Simulation summary

* bare TiN(100), Mo(CO)6 adsorbed on a full inhibitor layer of butanal (bound by butanal → C4H7O* + ½ H2; 5.6 per nm²), less one molecule per cell,, 1.78 nm² cell: r2SCAN+rVV10 shortest oxygen–hydrogen distance, from the molecule to an inhibitor 2.50 Å, vertical distance of the precursor's Mo above the undisturbed layer's highest heavy atom 1.0 Å, net Bader charge of the adsorbed molecule -0.03 e
* wurtzite CoO(0001) with 5.7 bridging OH per nm² (a model of cobalt's native oxide), MoO2Cl2 adsorbed on a full inhibitor layer of butylphosphonic acid (bound by BuPO3H2 → PC4H10O3* + H*; 2.8 per nm²), 1.40 nm² cell: r2SCAN+rVV10 shortest oxygen–hydrogen distance, from the molecule to an inhibitor 1.71 Å, shortest molybdenum–oxygen distance, from the molecule to an inhibitor 2.11 Å, vertical distance of the precursor's Mo above the undisturbed layer's highest heavy atom -2.2 Å, net Bader charge of the adsorbed molecule -0.17 e